Computed values

Compound & Symmetry & Method & Result & measured \\
\hline
Ra$_2$Zr$_6$N$_9$ & P$\bar{3}$, No. 147 & r2SCAN & theoretical density 4.85 g cm⁻³; atomization energy per atom 6.32 eV/atom; total density of states (TDOS) at E$_F$ 0.08 per eV per atom & - \\
beta-Ga2O3 & C2/m & r2SCAN & theoretical density 5.93 g cm⁻³; formation energy with respect to competing phases -335 meV per atom; atomization energy per atom 4.93 eV/atom & density 5.88 g/cm³ (beta), cohesive energy 4.94 eV per atom (heats of formation) \\